DFT results

β-Si3N4, interstitial carbon, charge +1, C1 symmetry / PBEsol at r²SCAN's lattice / shortest C–N bond length at the defect 1.366 Å